Computed values

According to DFT-PBEsol, a single Al adatom at a B step (with a triangular microfacet), with Co in every second site of its edge, of Al(111) (remark: the same calculation in r2SCAN+rVV10 missed its lab check on metal adatoms; the adatom is metastable, as it's lower once it enters or rearranges the surface; the adatom is partly embedded, or the surface buckles under it; the clean slab's structure differs between functionals; the added element's arrangement is assumed) has a ΔE_ads at the bottom of the step, from the free atom (negative for exothermic adsorption) of -3.988 eV.

According to r2SCAN+rVV10, a single Ru adatom at an A step (with a square microfacet) of Re(0001) (remark: this method missed its lab check on metal adatoms) has a ΔE_ads at the bottom of the step, from the free atom (negative for exothermic adsorption) of -7.042 eV.

According to RPBE, an adsorbed Hf monomer at a type-B step (triangular microfacet) on Ir(111) (remark: the same calculation in r2SCAN+rVV10 missed its lab check on metal adatoms) has a ΔE_ads at the bottom of the step, from the free atom (negative for exothermic adsorption) of -8.006 eV.

At the r2SCAN+rVV10 level, a single Ag adatom at an A step (with a square microfacet) of Cu(111) (remark: this method missed its lab check on metal adatoms) shows a ΔE_ads at the bottom of the step, from the free atom (negative for exothermic adsorption) of -3.227 eV.

At the r2SCAN+rVV10 level, a single bismuth adatom at a close-packed step of Ni(100) (remark: this method missed its lab check on metal adatoms) shows a ΔE_ads at the bottom of the step, from the free atom (negative for exothermic adsorption) of -4.537 eV.

At the r2SCAN+rVV10 level, an adsorbed Ni monomer at a type-B step (triangular microfacet) on Ag(111) (remark: this method missed its lab check on metal adatoms) shows a ΔE_ads at the bottom of the step, from the free atom (negative for exothermic adsorption) of -3.314 eV.

At the RPBE level, a single Zn adatom at a close-packed step of V(110) (remark: the same calculation in r2SCAN+rVV10 missed its lab check on metal adatoms; the program warned about an electronic state) shows a ΔE_ads at the bottom of the step, from the free atom (negative for exothermic adsorption) of -1.438 eV.

At the RPBE level, a single tantalum adatom at a close-packed step of Nb(110) (remark: the same calculation in r2SCAN+rVV10 missed its lab check on metal adatoms; the slab's magnetism may be an artefact) shows a ΔE_ads at the bottom of the step, from the free atom (negative for exothermic adsorption) of -6.765 eV.

At the RPBE level, the Pd monomer at an A step (square microfacet) on Rh(111) (remark: the same calculation in r2SCAN+rVV10 missed its lab check on metal adatoms) shows a ΔE_ads at the bottom of the step, from the free atom (negative for exothermic adsorption) of -3.371 eV.

At the r2SCAN+rVV10 level, a single Ru adatom at an A step (with a square microfacet), with W in every third site of its edge, of Ru(0001) (remark: this method missed its lab check on metal adatoms; the slab's magnetism may be an artefact; the added element's arrangement is assumed) shows a ΔE_ads at the bottom of the step, from the free atom (negative for exothermic adsorption) of -6.511 eV.

At the r2SCAN+rVV10 level, an adsorbed Zr monomer at a type-B step (triangular microfacet) on Pd(111) (remark: this method missed its lab check on metal adatoms; the adatom is metastable, as it's lower once it enters or rearranges the surface; the slab's magnetism may be an artefact) shows a ΔE_ads at the bottom of the step, from the free atom (negative for exothermic adsorption) of -8.429 eV.

At the r2SCAN+rVV10 level, an adsorbed Pd monomer at a type-B step (triangular microfacet) on Au(111) (remark: this method missed its lab check on metal adatoms) shows a ΔE_ads at the bottom of the step, from the free atom (negative for exothermic adsorption) of -3.978 eV.

At the r2SCAN+rVV10 level, a single iron adatom at a close-packed step of W(110) (remark: this method missed its lab check on metal adatoms; the slab's magnetism may be an artefact) shows a ΔE_ads at the bottom of the step, from the free atom (negative for exothermic adsorption) of -5.043 eV.

At the DFT-PBEsol level, a single Rh adatom at an A step (with a square microfacet) of Zn(0001) (remark: the same calculation in r2SCAN+rVV10 missed its lab check on metal adatoms; a lower site may have been missed; the adatom is metastable, as it's lower once it enters or rearranges the surface; the adatom is partly embedded, or the surface buckles under it) shows a ΔE_ads at the bottom of the step, from the free atom (negative for exothermic adsorption) of -5.864 eV.

According to RPBE, the Ta monomer at an A step (square microfacet) on Zr(0001) (remark: the same calculation in r2SCAN+rVV10 missed its lab check on metal adatoms; the adatom is metastable, as it's lower once it enters or rearranges the surface; the slab's magnetism may be an artefact) has a ΔE_ads at the bottom of the step, from the free atom (negative for exothermic adsorption) of -6.186 eV.

At the r2SCAN+rVV10 level, the Au monomer at an A step (square microfacet) on Mg(0001) (remark: this method missed its lab check on metal adatoms; the adatom is metastable, as it's lower once it enters or rearranges the surface) shows a ΔE_ads at the bottom of the step, from the free atom (negative for exothermic adsorption) of -4.549 eV.